Simulation summary

hydroxylated α-cristobalite SiO2(101) (single silanols, 4.9 OH/nm²), band of the symmetric Ir-C stretch of CH bonded to two C and Ir (one mode per cell) at the reacting site after the step O-H* + Ir(MeCp)(chd) → O-Ir(chd)* + MeCpH (chd = 1,3-cyclohexadiene), in-plane cell area of 1.6 nm² by PBEsol (remark: such values missed their lab check in r2SCAN+rVV10; the product may have lower forms) -> harmonic wavenumber 430 cm-1